formula, space group, theory, result
palmierite-type Ba3Nb2O8, "R-3m, #166", HSE06, computed least direct gap 6.28 eV
FeCoPt2, P4/mmm, r2SCAN, magnetic moment 1.5 μB per atom
thortveitite-type Sc2Ge2O7, "C2/m, #12", r2SCAN, formation energy -2.8 eV per atom
ThCuAl, "P63mc, #186", r2SCAN, computed band gap 0.0 eV